HfTiFe2H2 in Amm2, orthorhombic / DFT (PBE) / average DOS within approximately ±0.2 eV of the Fermi level: 0.762 states/eV per atom / spin polarization P close to the Fermi level: -12.54 % / largest atomic spin magnetic moment: 0.253 μB